{"formula": "α-Si₃N₄", "case": "Se-for-N substitution (Se_N) (site 3 of 4), substitution level 1/16", "xc": "GGA-PBEsol", "net spin moment of the cell [μB]": 1, "largest spin moment on one atom [μB]": 0.172}
{"formula": "PdCo₂", "case": "(110) thin film, ~7 Å slab cut parallel to {100} of the cubic parent structure, with Cu occupying the outermost Pd sites", "xc": "rVV10", "computed band gap [eV]": 0.00}
{"formula": "Sb4Se3Te3", "sg": "C2/m", "xc": "GGA-PBEsol", "volume [Å³/atom]": 28.9}
{"formula": "alpha-Hf(101̄0) surface", "case": "t_film = 13.7 Å", "xc": "GGA-PBE", "density of states within about 0.2 eV of the Fermi level [states/eV per atom]": 1.166}